Computed values

Calculations on cubic Hf3N4 in I-43d (temperature: 300, bands: hse06, carriers: electrons, doping: 19) with strained cells' levels (r2SCAN, without spin-orbit coupling) yield an electron DP constant of 1.2 eV.

With strained cells' levels (r2SCAN, without spin-orbit coupling), we obtain for PdPtSeBr2 in Cm (temperature: 300, bands: hse06, carriers: electrons, doping: 19) an electron DP constant of 1.1 eV.

Calculations on sulvanite-type Cu3TaSe4 in P-43m (temperature: 300, bands: hse06, carriers: electrons, doping: 19) with strained cells' levels (r2SCAN, without spin-orbit coupling) yield an electron DP constant of 2.5 eV.

Calculations on SnLi$_2$TeO$_6$ in R3 (temperature: 300, carriers: electrons, doping: 19) with r²SCAN yield an electron DP constant of 6.6 eV, an electronic dielectric constant supplied to AMSET of 3.9, an ε$_{static}$ as supplied to AMSET of 13.0, an effective POP energy of 65 meV and a longitudinal elastic constant c$_l$ (input to AMSET) of 277 GPa.

With strained cells' levels (r2SCAN, without spin-orbit coupling), we obtain for the gallium arsenide GaAs (temperature: 300, bands: hse06, carriers: electrons, doping: 19) an electron DP constant of 9.0 eV.